Calculated properties

compound & space group & system & functional & result \\
\hline
AuW2 & No. 12 & - & r²SCAN & formation energy from the elements 0.38 eV atom⁻¹ \\
Ta4Pd3Au & Pm & +1% biaxial strain in the (100) plane & HSE & atomic volume 16.9 Å3/atom \\